Calculated properties

Q: What does DD-PBE0 on HSE06 geometries give for the Mg_Zr–V_O complex in m-zirconium dioxide (charge +1, spin 1/2, on the O site with 3 Zr at a mean 2.09 Å, about C1 symmetry, nucleus: Zr with 7 O at 2.03 to 2.27 Å, 2.21 Å from the atom with the most spin) (remark: this charge is never the stable one)?
A: The ⁹¹Zr nuclear quadrupole coupling constant (NQCC) is 21.7 MHz and the spin-up minus spin-down electron count in the atom's Voronoi cell is -0.010 electrons.

Q: What does PBEsol on HSE06 geometries give for the W_Hf–O_i complex in ordered Hf0.5Zr0.5O2 (Pc) (polar orthorhombic phase, Hf and Zr in alternate (001) planes, charge -2, spin 1, about C1 symmetry, nucleus: Zr with 8 O at 2.06 to 2.87 Å, 3.51 Å from the atom with the most spin) (remark: not checked against measurements)?
A: The ⁹¹Zr nuclear quadrupole coupling constant (NQCC) is -17.6 MHz.

Q: What does r²SCAN on HSE06 geometries give for the P_Si–H_i complex in zirconium orthosilicate (I41/amd) (charge -1, spin 1/2, about C1 symmetry, nucleus: Zr with 8 O at 2.20 to 2.36 Å, with the most spin) (remark: not checked against measurements; this charge is never the stable one)?
A: The ⁹¹Zr nuclear quadrupole coupling constant (NQCC) is -39.8 MHz.